formula; system; theory; remark; result
gaseous InMe(OAc); name: (acetato)(methyl)indium; G0W0@ωB97X-D3(BJ)//ωB97X-D3(BJ); not checked against measurements; "BE of occupied level 13 (levels counted from the highest, degeneracies grouped) 18.2 eV; BE of occupied level 14 (levels counted from the highest, degeneracies grouped) 21.9 eV; BE of occupied level 15 (levels counted from the highest, degeneracies grouped) 24.1 eV; BE of occupied level 16 (levels counted from the highest, degeneracies grouped) 24.3 eV; BE of occupied level 17 (levels counted from the highest, degeneracies grouped) 24.3 eV; BE of occupied level 18 (levels counted from the highest, degeneracies grouped) 24.4 eV"
gaseous Fe(CO)4(PH3); name: tetracarbonyl(phosphine)iron; G0W0@ωB97X-D3(BJ)//ωB97X-D3(BJ); not checked against measurements; "BE of occupied level 13 (levels counted from the highest, degeneracies grouped) 19.3 eV; BE of occupied level 14 (levels counted from the highest, degeneracies grouped) 22.3 eV; BE of occupied level 15 (levels counted from the highest, degeneracies grouped) 34.4 eV"
gaseous MoCp2Br; name: bromobis(cyclopentadienyl)molybdenum; G0W0@ωB97X-D3(BJ)//ωB97X-D3(BJ); not checked against measurements; "BE of occupied level 13 (levels counted from the highest, degeneracies grouped) 14.1 eV; BE of occupied level 14 (levels counted from the highest, degeneracies grouped) 14.1 eV; BE of occupied level 15 (levels counted from the highest, degeneracies grouped) 14.4 eV; BE of occupied level 16 (levels counted from the highest, degeneracies grouped) 17.9 eV; BE of occupied level 17 (levels counted from the highest, degeneracies grouped) 18.2 eV; BE of occupied level 18 (levels counted from the highest, degeneracies grouped) 18.6 eV"
gaseous PdF3; name: palladium trifluoride; G0W0@ωB97X-D3(BJ)//ωB97X-D3(BJ); not checked against measurements; "BE of occupied level 13 (levels counted from the highest, degeneracies grouped) 17.7 eV; BE of occupied level 14 (levels counted from the highest, degeneracies grouped) 18.1 eV; BE of occupied level 15 (levels counted from the highest, degeneracies grouped) 35.7 eV; BE of occupied level 16 (levels counted from the highest, degeneracies grouped) 36.5 eV"
gaseous MoCl4(OEt); name: tetrachloro(ethoxo)molybdenum; G0W0@ωB97X-D3(BJ)//ωB97X-D3(BJ); not checked against measurements; "BE of occupied level 13 (levels counted from the highest, degeneracies grouped) 13.9 eV; BE of occupied level 14 (levels counted from the highest, degeneracies grouped) 13.9 eV; BE of occupied level 15 (levels counted from the highest, degeneracies grouped) 14.1 eV; BE of occupied level 16 (levels counted from the highest, degeneracies grouped) 14.2 eV; BE of occupied level 17 (levels counted from the highest, degeneracies grouped) 14.4 eV; BE of occupied level 18 (levels counted from the highest, degeneracies grouped) 14.6 eV"
gaseous Ru(dmbd)(CO)3; name: tricarbonyl(2,3-dimethylbutadiene)ruthenium; G0W0@ωB97X-D3(BJ)//ωB97X-D3(BJ); not checked against measurements; "BE of occupied level 13 (levels counted from the highest, degeneracies grouped) 15.5 eV; BE of occupied level 14 (levels counted from the highest, degeneracies grouped) 15.7 eV; BE of occupied level 15 (levels counted from the highest, degeneracies grouped) 15.7 eV; BE of occupied level 16 (levels counted from the highest, degeneracies grouped) 16.4 eV; BE of occupied level 17 (levels counted from the highest, degeneracies grouped) 16.8 eV; BE of occupied level 18 (levels counted from the highest, degeneracies grouped) 18.7 eV"
gaseous Mo(NtBu)2(NH2)2; name: diamidobis(tert-butylimido)molybdenum; G0W0@ωB97X-D3(BJ)//ωB97X-D3(BJ); not checked against measurements; "BE of occupied level 13 (levels counted from the highest, degeneracies grouped) 13.8 eV; BE of occupied level 14 (levels counted from the highest, degeneracies grouped) 15.0 eV; BE of occupied level 15 (levels counted from the highest, degeneracies grouped) 15.2 eV; BE of occupied level 16 (levels counted from the highest, degeneracies grouped) 15.4 eV; BE of occupied level 17 (levels counted from the highest, degeneracies grouped) 15.9 eV; BE of occupied level 18 (levels counted from the highest, degeneracies grouped) 17.5 eV"
gaseous ReOCl; name: chlorooxorhenium; G0W0@ωB97X-D3(BJ)//ωB97X-D3(BJ); not checked against measurements; "BE of occupied level 13 (levels counted from the highest, degeneracies grouped) 25.4 eV; BE of occupied level 14 (levels counted from the highest, degeneracies grouped) 29.4 eV"
gaseous MoCl4(OH); name: tetrachloro(hydroxo)molybdenum; G0W0@ωB97X-D3(BJ)//ωB97X-D3(BJ); not checked against measurements; "BE of occupied level 13 (levels counted from the highest, degeneracies grouped) 15.0 eV; BE of occupied level 14 (levels counted from the highest, degeneracies grouped) 15.1 eV; BE of occupied level 15 (levels counted from the highest, degeneracies grouped) 18.7 eV; BE of occupied level 16 (levels counted from the highest, degeneracies grouped) 24.7 eV; BE of occupied level 17 (levels counted from the highest, degeneracies grouped) 25.5 eV; BE of occupied level 18 (levels counted from the highest, degeneracies grouped) 32.1 eV"
gaseous Mo(allyl)(CO); name: (allyl)(carbonyl)molybdenum; G0W0@ωB97X-D3(BJ)//ωB97X-D3(BJ); "not checked against measurements; a ground state's spin is unsure"; "BE of occupied level 13 (levels counted from the highest, degeneracies grouped) 17.0 eV; BE of occupied level 14 (levels counted from the highest, degeneracies grouped) 18.5 eV; BE of occupied level 15 (levels counted from the highest, degeneracies grouped) 21.3 eV; BE of occupied level 16 (levels counted from the highest, degeneracies grouped) 24.7 eV; BE of occupied level 17 (levels counted from the highest, degeneracies grouped) 32.1 eV"
gaseous Ni(CO)3(CNMe); name: tricarbonyl(methyl isocyanide)nickel; G0W0@ωB97X-D3(BJ)//ωB97X-D3(BJ); not checked against measurements; "BE of occupied level 13 (levels counted from the highest, degeneracies grouped) 30.2 eV; BE of occupied level 14 (levels counted from the highest, degeneracies grouped) 34.4 eV"
gaseous Si(iPr)F3; name: trifluoro(isopropyl)silane; G0W0@ωB97X-D3(BJ)//ωB97X-D3(BJ); -; BE of occupied level 13 (levels counted from the highest, degeneracies grouped) 19.6 eV
gaseous HfCp(NH2)3; name: triamido(cyclopentadienyl)hafnium; G0W0@ωB97X-D3(BJ)//ωB97X-D3(BJ); not checked against measurements; "BE of occupied level 13 (levels counted from the highest, degeneracies grouped) 22.6 eV; BE of occupied level 14 (levels counted from the highest, degeneracies grouped) 25.0 eV; BE of occupied level 15 (levels counted from the highest, degeneracies grouped) 27.1 eV; BE of occupied level 16 (levels counted from the highest, degeneracies grouped) 39.5 eV"
gaseous Ru(OMe)2; name: dimethoxoruthenium; G0W0@ωB97X-D3(BJ)//ωB97X-D3(BJ); not checked against measurements; "BE of occupied level 13 (levels counted from the highest, degeneracies grouped) 12.5 eV; BE of occupied level 14 (levels counted from the highest, degeneracies grouped) 14.3 eV; BE of occupied level 15 (levels counted from the highest, degeneracies grouped) 14.8 eV; BE of occupied level 16 (levels counted from the highest, degeneracies grouped) 15.1 eV; BE of occupied level 17 (levels counted from the highest, degeneracies grouped) 15.2 eV; BE of occupied level 18 (levels counted from the highest, degeneracies grouped) 15.4 eV"
gaseous Nb(NtBu)Br3; name: tribromo(tert-butylimido)niobium; G0W0@ωB97X-D3(BJ)//ωB97X-D3(BJ); not checked against measurements; "BE of occupied level 13 (levels counted from the highest, degeneracies grouped) 16.0 eV; BE of occupied level 14 (levels counted from the highest, degeneracies grouped) 18.2 eV; BE of occupied level 15 (levels counted from the highest, degeneracies grouped) 22.8 eV; BE of occupied level 16 (levels counted from the highest, degeneracies grouped) 23.3 eV; BE of occupied level 17 (levels counted from the highest, degeneracies grouped) 23.7 eV; BE of occupied level 18 (levels counted from the highest, degeneracies grouped) 27.2 eV"